Calculated properties

Within DFT-r2SCAN, the recoil ejection of H2O from the surface of GaN(0001) with OH on three in four of the top Ga atoms and H₂O on the rest (center-of-mass impulse on H₂O along the outward normal, with its O atom 0.52 Å below the highest atom and 1 O-Ga bond to the substrate, cell area 1.05 nm², T = 0 K) (remark: not checked against measurements) is found to have a frozen-atom removal energy (to take neutral H2O far away with every atom frozen) of 2.66 eV.

An N atom (in C4H13HfN2O; bonded to 2 C and Hf; accepting an H bond from O; one of 2 alike) of the adsorbed product of the step O-Hf(NMe2)3* + H2O → O-Hf(NMe2)2(OH)* + HNMe2 (earlier: Hf(NMe2)4 binds at O-H and loses NMe2 as HNMe2) on hydroxylated h-La₂O₃(0001) with 10.0 OH nm⁻² (θ = 0.83 nm⁻²) was studied in HSE06 ΔSCF on r2SCAN+rVV10 geometries (remark: its lab check passed, but had no case like this; one of several forms of this termination; the surface is metastable, as it has a lower form; the product may have lower forms; a little less sure, as it converged slowly), where its core-level N 1s binding energy (from the vacuum level of the adsorbate-free surface, calibrated to one measured line) equals 400.98 eV.

An ordered monolayer of the carboxylic acid C12H24O2 (R-COOH → RCOO* + H*, R = undecyl, H* on a surface anion) on bare monoclinic ZrO2(-111) (2.25 molecules per nm², 1 per cell) was studied in BEEF-vdW on rev-vdW-DF2 geometries (remark: this kind of calculation missed its lab check; such changes were mostly too negative), where its change in work function on coating (the step in the vacuum level, with no band bending) equals -1.07 eV.

the reaction Ni(CO)3* → Ni(CO)2* + CO* on Al-terminated Ni2Al3(10-11) was studied in harmonic transition-state theory on rev-vdW-DF2 (remark: this method missed its lab check on barriers; a bond is so stretched that an adsorbate may be little more than its pieces), where its log10 of the forward rate constant in s⁻¹ (200 °C) equals 10.2, its log10 of the forward rate constant in s⁻¹ (300 °C) equals 10.6 and its log10 of the forward rate constant in s⁻¹ (400 °C) equals 11.0.

Within PBEsol on HSE06 geometries, a Mg atom occupying a Ti lattice site paired with a F atom occupying an O lattice site in anatase TiO₂ (I4₁/amd) (charge 0, spin 1/2, about C2v symmetry, nucleus: Mg with 5 O at 2.03 to 2.17 Å and 1 F at 2.08 Å, part of the defect, 2.17 Å from the atom with the most spin) (remark: this charge is never the stable one) is found to have a quadrupole coupling eQVzz/h of ²⁵Mg of 5.47 MHz and a net spin on the atom (in its Voronoi cell) of -0.001 electrons.

an added Mg atom in a-La₂O₃ (charge +2 e, most stable site in each amorphous cell, cell-averaged) was studied in DFT-r2SCAN (remark: this method missed its lab check; a learned potential made the glass), where its distance from Mg to its nearest atom equals 1.97 Å.

Within DFT-r2SCAN, Ga-for-Nb substitution in amorphous Ni₆₀Nb₄₀ (site average) (remark: not checked against measurements; a learned potential made the glass; only 2 sites gave a value) is found to have a substitution energy (against bulk Ga and bulk Nb) of -0.28 eV.

Pt_4/RuAl(110) (clean surface) (minimum-energy surface-parallel geometry) was studied in DFT-PBEsol, where its shortest Pt-Pt distance within the cluster equals 2.61 Å, its shortest distance to a surface Al atom equals 2.40 Å, its net Bader charge on the cluster equals -3.38 e, its net Hirshfeld spin moment on the cluster equals 0.0 μB and its adhesion energy against the free cluster frozen in this shape (positive if bound) equals 15.40 eV.